| Crystal | Symmetry | System | Method | Remark | Result |
|---|---|---|---|---|---|
| unsupported (100) slab of rutile TiO2 (space group P42/mnm) containing 6 cation layers | - | oxygen added in peroxide form, 2 O per side in a 54 Å² (2×2) cell | r2SCAN+rVV10 | not checked against measurements | cation-plane spacing d(1–2), numbered from the outermost plane, mean of top and bottom 2.276 angstrom; cation-plane spacing d(2–3), numbered from the outermost plane, mean of top and bottom 2.326 angstrom; cation-plane spacing d(3–4), numbered from the outermost plane, mean of top and bottom 2.273 angstrom |
| monoclinic HfO2(-111) hydroxylated to 2.3 bridged and 2.3 terminal OH groups/nm² | - | Si atom (in C3H9Si; bonded to 3 C, and to O of the surface) of the adsorbed product of the step O-H* + SiMe3Cl → O-SiMe3* + HCl, at a coverage of 0.76/nm² | r2SCAN+rVV10 | the product may have lower forms | d_min(Si–C) 1.86 angstrom; longest Si–C bond 1.88 angstrom; adsorbate–substrate bond distance d(Si–O) 1.63 angstrom; height z (z = 0 at the top heavy atom of the adsorbate-free surface) 1.4 angstrom |
| O3 adsorbed on the clean Ir(111) surface | - | adsorbed as the whole molecule, 0.98 per square nanometre | r2SCAN+rVV10 | at best metastable, as a reacted form is lower in r2SCAN+rVV10 | d_min(O_ads-Ir_surf) 1.98 angstrom; maximum adsorption-induced O–O bond length change 0.194 angstrom |
| monoclinic Ga2O3 | - | substitutional cobalt on the gallium site, charge +1, spin 1/2, on the Ga site with 6 O at a mean 2.00 Å, about Cs symmetry, nucleus: Ga with 4 O at 1.83 to 1.91 Å, 3.4 Å from the atom with the most spin, mean of 2 alike | HSE | the isotropic part lacks core polarization | principal value of A(⁶⁹Ga) closest to zero 6.78 MHz; ⁶⁹Ga A-tensor eigenvalue of intermediate magnitude 6.81 MHz; ⁶⁹Ga principal hyperfine coupling constant (largest in magnitude) 8.64 MHz |
| the aqueous cleavage of the Si-Si bond of Si(SiH3)F2-SiH3 (a cluster model of silicon) by water (helped by F⁻) | - | 3 further explicit waters, etchant at 1 mol/L, an alternative to the lowest path found, associative path | r2SCAN-D4/SMD//B3LYP-D4 | this method missed its lab check | Gibbs free energy of activation ΔG‡ at 25 °C for the greatest climb from the reactants or any previously reached minimum 65.6 kJ mol⁻¹ |
| Si nitride Si-N bond cleavage by OH⁻ (Si(OH)3-NH2 cluster, aqueous phase) | - | 1 further explicit water, etchant at 1 mol/L, associative path | LC-ωPBE-D3(BJ)/SMD//B3LYP-D4 | this method missed its lab check; with so few waters the separated reactants lie too high, so the etchant seems too reactive | relative Gibbs energy of the pre-reactive complex (25 °C, separated reactants as zero) -15.3 kJ mol⁻¹; Gibbs free energy difference ΔG at 25 °C of transition state 1 (Si-O formation accompanied by H transfer) with respect to the sum of the isolated reactants 34.5 kJ mol⁻¹; ΔG of the first intermediate (adduct) vs. separated reactants at 25 °C -0.4 kJ mol⁻¹; free energy of the hydrogen-transfer transition state TS2 with respect to the isolated reactants at 25 °C 11.8 kJ mol⁻¹; ΔG of the second intermediate vs. separated reactants (adduct, 25 °C) -3.5 kJ mol⁻¹; ΔG(INT3, adduct) vs. separated reactants at 25 °C -6.5 kJ mol⁻¹ |
| gas-phase dissociation InMe2(OSiH3) → InMe(OSiH3) + CH3 | - | - | B2GP-PLYP-D3(BJ)//ωB97X-D3(BJ) | not checked against measurements | bond cleavage energy at 0 K 2.56 eV |
| an isolated pair of neutral Mo and Ba atoms | - | lowest electronic state found | scalar-relativistic r2SCAN | - | energy of the second-lowest electron configuration found relative to the lowest at r = 1.4 Å 0.04 eV; energy of the second-lowest electron configuration found relative to the lowest at r = 1.5 Å 0.20 eV; energy of the second-lowest electron configuration found relative to the lowest at r = 1.6 Å 0.51 eV; energy of the second-lowest electron configuration found relative to the lowest at r = 1.8 Å 0.69 eV; energy of the second-lowest electron configuration found relative to the lowest at r = 2 Å 0.64 eV; energy of the second-lowest electron configuration found relative to the lowest at r = 2.2 Å 0.12 eV |
| amorphous MoO3 with an OH density of 4.1 nm⁻², as a model of native Mo oxide | - | reaction MoCl5 → MoCl4* + Cl* at a full inhibitor layer of aniline (bound by aniline + OH* → C6H6N* + H2O; 2.7 per nm²), less one molecule per cell,, surface cell area 1.46 nm², p = 10 Pa | transition-state theory on HSE06-D3(BJ)//r2SCAN+rVV10 | not checked against measurements; a structure isn't fully relaxed; from a constrained structure, not a true saddle; one patch of a glass that a learned potential made; the product can fall back, so it assumes a further step that takes 1 s; with estimated vibrations | log10(r_net / s⁻¹) per site at 250 °C, competing reactions neglected 1.6; log10(r_net / s⁻¹) per site at 400 °C, competing reactions neglected 0.9; log10(r_net / s⁻¹) per site at 550 °C, competing reactions neglected -1.6 |
| Mo | Im-3m, No. 229 | (12 5 5) facet, vicinal to (211), no surface reconstruction | r2SCAN+rVV10 on rescaled PBEsol geometries | not checked against measurements | workfunction 4.10 eV |
| α-quartz SiO2 | P3221, No. 154 | substitutional carbon on the oxygen site, charge -1, C1 symmetry, atom: the defect's C, with 2 Si as neighbours | r²SCAN | - | angle between two C–Si bonds at the central carbon atom 127 ° |
| nitrogen vacancy near the interface of silicon (001) with Si4O5N2 | - | 3-coordinated site (all Si) in amorphous Si4O5N2, 1.9 Å away from interface 2 | HSE | one site in one model; one charge is only metastable; the defect moves or rebonds away from this site; a lower state of another sort isn't counted; this method missed its lab check; includes rebonding | vertical trap level ET − EV(Si) for charge 0 → +1 0.08 eV; structural relaxation energy after vertical charging, q = 0 to q = +1 1.73 eV; configuration-coordinate difference ΔQ between the +1 and 0 charge states 10.8 amu^½ Å |